According to r2SCAN+rVV10, Cs2Sr2BiSb [P4mm] has an average QTAIM charge of Cs of 0.69 e, an average QTAIM charge of Sr of 1.33 e, an average QTAIM charge of Bi of -2.00 e and an average QTAIM charge of Sb of -2.05 e.
At the r²SCAN level, Ag<sub>3</sub>In<sub>3</sub>Ga<sub>8</sub> [#71] shows a NN Ga–Ga separation of 2.56 Å, an Ag–Ga nearest-neighbor distance of 2.75 Å, an Ag–In nearest-neighbor distance of 3.09 Å and an In–Ga nearest-neighbor distance of 3.13 Å.